First-principles data

r2SCAN predicts that the La-Ni-Cu-Al compound LaNiCuAl (No. 160) has a volume per atom of 19 Å³ per atom.
r2SCAN predicts that Yb4Os6O19 (I23) has a volume per atom of 12 Å³ per atom.